First-principles data

Crystal & Symmetry & Theory & Formation energy per atom [eV per atom] \\
\hline
CuAu3Sn4Sb4 & P-43m & DFT-PBEsol & -0.04 \\